First-principles data

Q: What does HSE06 ΔSCF on r2SCAN geometries give for the tungsten-vacancy pair (W$_\text{In}$–V$_\text{Zn}$) in IGZO (space group P2/m) (Ga and Zn ordered in rows, charge +1, on the In site with 6 O at 2.17 to 2.23 Å, atom: O with 1 W at 1.82 Å and 2 In at 2.24 to 2.28 Å, 1.8 Å from the defect) (remark: such values missed their lab check)?
A: The core-level O 1s binding-energy shift (relative to the same site in the perfect crystal) is 1.13 eV and the core-level O 1s binding-energy shift (relative to the mean over O's sites in the perfect crystal) is 0.90 eV.